First-principles data

Crystal, Symmetry, System, Theory, Result
Sb₂STe₂, R3m, "nanosheet, 1 monolayer", HSE03, calculated smallest direct gap 1.090 eV
VLiO₂, R3̄m, "(112̄0) face, 6.9-Å-thick slab", r2SCAN, density of states within about 0.2 eV of the Fermi level 0.525 states/eV per atom
Al₂B₃P₅, Cm, -, PBEsol, volume 14.7 Å³/atom
tungsten monophosphide (WP), P6̄m2, "(112̄0) face, 9.6-Å-thick slab", PBEsol, surface energy 2.66 J/m2